DFT results

Calculations on one S atom on free-standing graphene with a single C vacancy whose 3 rim atoms are replaced by N with rev-vdW-DF2 on r2SCAN+rVV10 geometries (remark: r2SCAN+rVV10 missed the one such barrier measured; bonds of the sheet break open; partly strain, at r2SCAN+rVV10's lattice constant) yield an energy of the penetration transition state with respect to the isolated atom of 0.50 eV and a transition-state energy for passing through, relative to an adatom on the pristine sheet of 1.34 eV. Calculations on a complex of scandium substituting for silicon and an oxygen interstitial defect in 4H-silicon carbide (space group P6$_{3}$mc, #186) (4H polytype, charge 0, spin 1/2, on the quasi-cubic site of Si, about Cs symmetry, nucleus: C with 4 Si at 1.88 to 1.89 Å, 2.87 Å from the atom with the most spin, mean of 2 alike) with r2SCAN on HSE06 geometries yield a ∫(ρ↑ − ρ↓) dV over the atom's Voronoi cell of 0.044 electrons. With r2SCAN+rVV10, we obtain for a single Ti adatom on bare C54-TiSi2(001) (remark: this method missed its lab check on metal adatoms; probably depends on the cell's size; the thin slab distorts; the surface is metastable, as it has a lower form; one such structure, met by chance) an atomic adsorption energy with respect to the isolated atom, once incorporated into or reconstructing the surface of -7.204 eV. Calculations on an ordered monolayer of the alcohol C10H5F17O (R-OH → RO* + ½ H2, R = 1H,1H,2H,2H-perfluorodecyl) on pristine (111) facet of Ir (3.14 × 10¹⁴ molecules/cm², 2 per cell) with rev-vdW-DF2 (remark: this kind of calculation missed its lab check; such changes were mostly too negative) yield a change in work function after coating (Δφ) of 0.00 eV. With transition-state theory with Eckart tunneling on r2SCAN-D4//ωB97X-D3(BJ), we obtain for the vapor-phase conversion of Pt(CH$_{3}$)$_{2}$F$_{4}$ and Al(CH$_{3}$)$_{3}$ into Pt(CH$_{3}$)$_{3}$F$_{3}$ and Al(CH$_{3}$)$_{2}$F by exchange of ligands (remark: not checked against measurements; the pair may be trapped as a complex) a log10 k at 100 °C (high-pressure limit, k in cm³ molecule⁻¹ s⁻¹) of -18.9, a log10 k at 200 °C (high-pressure limit, k in cm³ molecule⁻¹ s⁻¹) of -18.3, a log10 k at 300 °C (high-pressure limit, k in cm³ molecule⁻¹ s⁻¹) of -17.9 and a log10 k at 400 °C (high-pressure limit, k in cm³ molecule⁻¹ s⁻¹) of -17.5. Calculations on the reaction cyclo[C(CH2)CCHCHCH]* → cyclo[C(CH)CCHCHCH]* + H* on Si-terminated PtSi(011) (axes b < a < c) precovered with 15.8 Si per nm² (1.58 nm² cell) with harmonic transition-state theory on r2SCAN+rVV10//rev-vdW-DF2 (remark: the same calculation in rev-vdW-DF2 missed its lab check on clean surfaces' barriers; the surface itself rearranges; the layer rearranges into a higher form than its reference, and a lower one may exist; the search may have missed a lower arrangement of the layer) yield a log10 of the rate constant of the forward reaction in s⁻¹ at 200 °C of -1.1, a log10 of the rate constant of the forward reaction in s⁻¹ at 300 °C of 1.3 and a log10 of the rate constant of the forward reaction in s⁻¹ at 400 °C of 3.1. Calculations on a Ga atom (bonded to 4 O and 1 H; to 4 O without the defect; 1.73 Å from the defect) at an O vacancy holding one H (charge +1; as H on metal; the missing O was bonded to 1 In and 2 Ga; nearest metals Ga at 1.7 Å, Ga at 2.1 Å, In at 2.5 Å, Ga at 3.0 Å and Zn at 3.6 Å) in amorphous oxide with a metal composition of In:Ga:Zn = 3:2:1 with DFT-r2SCAN (remark: not checked against measurements; a learned potential made the glass; without the cell's charged background, about 0.2 eV higher per unit of positive charge; with the core hole its sign may differ) yield a ΔE$_{B}$(Ga 1s, initial state) with respect to the pristine-film Ga average of 0.03 eV and an initial-state chemical shift of the Ga 1s XPS binding energy from the same atom's defect-free value of 0.27 eV. With rev-vdW-DF2//r2SCAN+rVV10, we obtain for acetic acid adsorbed on α-quartz SiO2(0001) with 9.7 F per nm² (molecularly adsorbed at 0.70 per nm²) (remark: not checked against measurements) an adsorption energy, negative when adsorption is favourable of -0.33 eV. With r2SCAN molecular dynamics, we obtain for one impact of a neutral 4 eV Xe atom on pristine platinum (111) surface (incidence angle 45° from the surface normal, impact parameters 1.61 and 0.84 Å to two top-layer Pt atoms, slab at 0 K, depth measured from the topmost host atom, positive inward) (remark: one trajectory, not a mean) a projectile depth position (t = 142.4 fs) of -2.18 Å, a projectile depth position (t = 178.4 fs) of -2.31 Å, a projectile depth position (t = 244.4 fs) of -2.88 Å, a projectile depth position (t = 304.4 fs) of -3.47 Å, a projectile depth position (t = 334.4 fs) of -3.77 Å and a projectile depth position (t = 394.4 fs) of -4.35 Å. Calculations on an N atom (bonded to C and N, and to 2 W of the surface) of intact adsorbed benzotriazole on pristine tungsten (110) substrate (θ = 0.88 nm⁻²) with r2SCAN on r2SCAN+rVV10 geometries yield a ground-state QTAIM charge of N of -0.88 e, a N Bader charge (core-hole state, incl. hole charge) of -0.92 e and a ΔN$_{Bader}$ of the adsorbate (core-hole state minus ground state, overestimates charge transfer) of 0.83. With DFT-r2SCAN, we obtain for interstitial V in MoN (space group Pnma) (remark: not checked against measurements; the perfect host can distort, which makes this less sure) a V defect formation energy (reference: elemental bulk V) of 4.86 eV. Calculations on AlH(CH$_{3}$)$_{2}$Cl* + Cu* ⟶ AlH(CH$_{3}$)Cl* + Cu(CH$_{3}$)* on the mixed Al-Cu termination of the θ phase of CuAl$_{2}$, (101) face with harmonic transition-state theory on r2SCAN+rVV10//rev-vdW-DF2 (remark: the same calculation in rev-vdW-DF2 missed its lab check on barriers; the saddle is only one stage's, and another may be higher; the barrier may be far too high, as the path may not begin at the reactant's lowest pose; DFT didn't follow the whole path) yield a common logarithm of the rate constant of the back reaction in s⁻¹ per site, at 300 °C and unit coverages of 5.4. Calculations on Pd dissolved in cubic RuTi (space group Pm$\bar{3}$m, #221) (chemical potentials bounded by the elemental phases or spontaneous vacancy formation, competing compounds not considered) with optB86b-vdW on r2SCAN geometries (remark: the same calculation in r2SCAN missed its lab check; may not be converged with the cell's size; this route is in doubt) yield an equilibrium activation energy Q for diffusion via Ti vacancies in the Ru-rich limit, measured from its lowest-energy site of 4.88 eV and an equilibrium activation energy Q for diffusion via Ti vacancies in the Ti-rich limit, measured from its lowest-energy site of 9.17 eV. Calculations on CH$_{2}$CH$_{2}$OH adsorbed on the (0001) face of ruthenium with an existing adlayer of 2.5 acac/nm² (1.59 nm² cell, acac: acetylacetonate) with rev-vdW-DF2 yield a net adsorbate charge (Bader partitioning of the electron density) of -0.27 e, a ΔΦ$_{ads}$ of -0.19 eV and a highest harmonic wavenumber of the adsorbate of 2976 cm^-1. Calculations on cubic aluminum antimonide (space group F$\bar{4}$3m, #216) (tensile axis ∥ [100], all other σ$_{ij}$ = 0) with DFT-r2SCAN (remark: not checked against measurements) yield an engineering strain corresponding to the ideal tensile strength of 32.5 %. With harmonic transition-state theory on RPBE//rev-vdW-DF2, we obtain for cyclopentadienyl transfer from adsorbed Hf(N(CH$_{3}$)$_{2}$)(Cp) to the Hf/N-terminated HfN(100) surface to leave adsorbed Hf(N(CH$_{3}$)$_{2}$) (remark: close to its periodic image, so may depend on the cell's size) a log10 of the rate constant of the forward reaction in s⁻¹ at 200 °C of -9.1, a log10 of the rate constant of the forward reaction in s⁻¹ at 300 °C of -5.2, a log10 of the rate constant of the forward reaction in s⁻¹ at 400 °C of -2.4 and a common logarithm of the rate constant of the back reaction in s⁻¹ per site, at 300 °C and unit coverages of 7.0. With DFT-r2SCAN, we obtain for sodium interstitial migration in cubic zirconium carbide (space group Fm$\bar{3}$m, #225) a net atomic charge of Na from Bader analysis, lowest-energy state of 0.70 e, a local magnetic moment on Na in the most stable configuration of 0 μB, a relaxation volume in the lowest-energy state of 16.3 Å^3, a minimum Na-C distance in the ground state of 2.16 Å and a minimum Na-Zr distance in the ground state of 2.31 Å. Calculations on Al(CH$_{3}$)$_{2}$Cl* on Al/Cu-terminated η2-CuAl(001), Miller indices in the b < c < a setting with RPBE//rev-vdW-DF2 (remark: the same calculation in rev-vdW-DF2 missed its lab check on binding energies) yield an adsorption free energy in the harmonic approximation at 200 °C and 10 Pa of 0.62 eV, an adsorption free energy in the harmonic approximation at 300 °C and 10 Pa of 0.90 eV and an adsorption free energy in the harmonic approximation at 400 °C and 10 Pa of 1.18 eV. With DFT-r2SCAN, we obtain for the In atom at the Mo/Ta coincidence interface with Mo(110) ∥ bcc Ta(110) (one solute per 0.63 nm² of interface, lattice-matched at 9:8 surface cells with a 19.5° twist, mismatch strain of 1.1% and 1.1% taken up by Ta) (remark: not checked against measurements; an idealized interface, with no sites tried inside the Ta; an atom of the conductor has entered the other material) a surface segregation energy, substitutional solute in bulk Mo to the Mo fracture surface, negative if bound of -2.71 eV. Calculations on a Zn atom (bonded to 3 O and 1 H; to 4 O without the defect; 1.90 Å from the defect) at an O vacancy holding one H (charge +1; as H on metal; the missing O was bonded to 1 Ga and 2 Zn; nearest metals Ga at 1.7 Å, Zn at 2.0 Å, Zn at 2.1 Å, Ga at 3.0 Å and Zn at 3.4 Å) in a-GaZnO (Ga:Zn = 1:2) with HSE06 on r2SCAN geometries (remark: such values missed their lab check; a learned potential made the glass) yield a QCC C_Q for Zn-67 of -39.5 MHz. Calculations on Zn at the Σ7 (111) twist grain boundary in fcc Cu (substituting for Cu, 0.86 solute atoms per nm²) with LAK + Landauer transport (remark: the same calculation in r2SCAN missed its lab check on pure metals' clean boundaries; the solute changed the boundary's structure; may not be converged) yield an excess specific resistance relative to the clean boundary of -0.007 fΩ m², a specific resistance (resistance × area) of 0.0975 fΩ m², an average probability of electron reflection of 9.81 % and a Landauer conductance divided by cross-sectional area of 1.006 ×10¹⁵ S/m². Calculations on an NbOI2-type monolayer of NbOClI (Cl above, I below) (in a form with no polar shift, on its own relaxed lattice) with DFT-PBEsol (remark: not checked against measurements) yield a total energy with respect to the polar structure of 4.07 meV per 8-atom cell. With r2SCAN + T-matrix and Boltzmann transport, we obtain for Cr on Ga's site in β-Ga2O3 (space group C2/m) (octahedral Ga site, charge +1, 2 unpaired electrons, no free-carrier scattering, 1e20 defects/cm³, averaged over directions) (remark: this method missed its lab check on dopants that give free carriers; the defect's scattering is probably a little low; leaves out scattering by the defect's spin or reorientation; the change in the bonds probably reaches beyond the atoms calculated) a lattice thermal conductivity at 300 K with defect scattering from force-constant changes only of 16.8 W/m-K. Calculations on a freestanding Hf$_{0.5}$Zr$_{0.5}$O$_{2}$ membrane with (001) faces and 6 cation layers, derived from the tetragonal P42/nmc polymorph (indexed with a = 3.6 Å, b = 3.6 Å, c = 5.2 Å, alternating Hf/Zr layers, coverage of 4 H$_{2}$O per 26 Å² surface cell on each side) with HSE06 on r2SCAN+rVV10 geometries (remark: not checked against measurements; it may have no barrier to the lower form; some molecules are loosely bound and turn easily; sensitive to the arrangement of H; only metastable; the k-mesh can miss a band edge) yield an E$_{EA}$ from the bulk CB edge on the high-vacuum-level side of the film of 2.38 eV and an electron affinity E$_{vac}$ − E$_{C}$ (bulk E$_{C}$, lower of the two faces' vacuum levels) of 2.30 eV. Calculations on the reaction Ge-Se + H2O → Ge-OH + H-Se of one molecule with one Ge-Se bond in GeSe$_{2}$ in the amorphous state (one scissile bond of 2.41 Å selected for a low-lying transition state, with 4 Se around the target Ge and 2 Ge around the leaving Se, whose other bond is at 108° to it) with PBE0-D3(BJ) on r2SCAN+rVV10 geometries (remark: barely checked against measurements; a learned potential made the glass; probably about 0.2 eV too low, to judge by coupled cluster on molecules; the highest of 2 saddles) yield a reaction barrier measured from the free molecule and the empty glass of 0.40 eV and a barrier to reaction from the molecule's energetically most favourable state beside the bond of 0.80 eV. With DFT-PBEsol, we obtain for polar orthorhombic Hf$_{0.5}$Zr$_{0.5}$O$_{2}$ (space group 29) with cation-site Er at 6.25% and compensating O vacancies on 1.56% of the O sublattice (-2% biaxially strained (111) film, disorder represented by a single Hf$_{15}$Zr$_{15}$Er$_{2}$O$_{63}$ SQS, concerted polarization flip, polar and spacer layers exchanging roles) (remark: the same calculation in r2SCAN+rVV10 missed its lab check; real films switch at far lower fields) an ideal coercive field from the steepest point of the switching energy profile, forward of 8.3 MV/cm and an ideal coercive field from the steepest point of the switching energy profile, backward of 6.8 MV/cm. Calculations on the gas-phase dissociative ionization e⁻ + Pd(NH2)(hfac) → Pd(hfac) + NH2⁺ + 2 e⁻ (hfac: hexafluoroacetylacetonato) with PBE0-D3(BJ)//ωB97X-D3(BJ) (remark: not checked against measurements) yield a 0 K thermochemical threshold energy of 13.12 eV. With harmonic transition-state theory on RPBE//rev-vdW-DF2, we obtain for the reaction SiH3Cl* → SiH2Cl* + H* on Si-terminated CoSi2(111) precovered with 2.7 Me-amd per nm² (1.49 nm² cell, Me-amd: N,N'-dimethylacetamidinate) (remark: the layer has a lower arrangement that the search missed; any barrier to entering the layer is left out; DFT didn't follow the whole path) a base-10 logarithm of the reaction probability per incident gas molecule at 300 °C, if not blocked by the layer of -9.2. Calculations on an O dangling bond (backed by one Si) near the interface of SiO2 on Si0.5Ge0.5(001) strained to Si (5.3 Å into the amorphous SiO2 from interface 1, total charge 0, reaction: O-H + H′2 → O-H′ + HH′) with RPBE (remark: one path at one site in one model; the reactants have a lower arrangement; the products have a lower arrangement; the same calculation in HSE06 missed its lab check) yield a ΔE = E$_{final}$ − E$_{initial}$ of -0.18 eV. With DD-r2SCAN, we obtain for Sn on Hf's site next to interstitial N in monoclinic HfO2 (space group P21/c) (in its lowest form at each charge) (remark: not checked against measurements) a relaxation volume in charge state 0 of 1.2 Å^3. With DD-PBE0 on HSE06 geometries, we obtain for vanadium substituting for lanthanum in hexagonal lanthanum oxide (space group P$\bar{3}$m1, #164) (charge +1, spin 1/2, about Cs symmetry, nucleus: O with 1 V at 1.83 Å and 3 La at 2.41 Å, 1.83 Å from the atom with the most spin) a ¹⁷O isotropic hyperfine coupling constant of 0.05 MHz, an electron–nuclear dipolar coupling constant T for ¹⁷O (A∥ = A$_{iso}$ + 2T) of -9.09 MHz, an oxygen-17 quadrupole coupling constant (QCC) of -2.61 MHz and a ∫(ρ↑ − ρ↓) dV over the atom's Voronoi cell of 0.035 electrons. Calculations on Al replacing Si near the interface of SiO$_{2}$ on the polar Al$_{0.25}$Ga$_{0.75}$N surfaces (depth 3.8 Å in a-SiO$_{2}$ from interface 2 with the N face (000$\bar{1}$) of Al$_{0.25}$Ga$_{0.75}$N, site with 4 O neighbours) with TASK (remark: one site in one model; shallow levels aren't counted) yield a charge state stable throughout the band gap of Al$_{0.25}$Ga$_{0.75}$N of -1 e.